* hexagonal NbCo₃ (P6₃mc): DFT (PBE) volume 12.4 Å³ per atom
* tetragonal EuIrGe₃ (I4mm): revPBE+D3 spin moment of Eu 6.68 μB